SnTi₂ [I4/mmm], neutral titanium-on-tin antisite defect (Ti_Sn), in the tin-rich limit, using a cell of 27 atoms by r2SCAN+D3(BJ) => defect formation enthalpy ΔH_f 1.48 eV
Ag₇Pt₅ [Pm], neutral platinum-on-silver antisite defect (Pt_Ag) (site 3 of 7), in the platinum-rich limit, using a cell of 36 atoms by TM (remark: doubtful: it includes the strain energy of another functional's geometry) => defect formation enthalpy ΔH_f 0.20 eV
Al₃Cu₃Ni₂ [P-62m], neutral aluminum-on-nickel antisite defect (Al_Ni), 24-atom supercell, referenced to the pure elements by LDA (remark: doubtful: it includes the strain energy of another functional's geometry) => defect formation enthalpy ΔH_f 1.39 eV
GaIn₆Te₄Se₃ [Cm], neutral selenium-on-tellurium antisite defect (Se_Te) (site 2 of 4), 42-atom supercell, referenced to the pure elements by PBEsol => defect formation enthalpy ΔH_f -0.27 eV